DFT results

α-cristobalite SiO2(101) surface with a single-silanol density of 4.9 nm⁻², reaction OH* + MeSO3H → O3SMe* + H2O (surface group's replacement), surface supercell of 1.63 nm² by r2SCAN+rVV10 (remark: not checked against measurements) -> activation energy with respect to the adsorbed reactant 0.91 eV, energy of the transition state above the separated reactants -0.12 eV, E_a,rev (from adsorbed products) 0.71 eV
Zr(NMe2)4 adsorbed on hydroxylated wurtzite ZnO(10-10), with 3.0 terminal OH, 3.0 bridging OH and 3.0 H2O per nm², coverage 0.75 per nm², intact by r2SCAN+rVV10 (remark: the gap nearly closes, so it's sensitive to the cell and method; at best metastable, as a reacted form is lower in r2SCAN+rVV10; a bond of the surface opens) -> surface distortion energy 0.77 eV, energy cost of distorting the adsorbate from its free geometry to its adsorbed geometry 0.63 eV, interaction energy (E_int) of the distorted fragments, adsorbate and surface -2.84 eV, non-local dispersion part of the adsorption energy -0.84 eV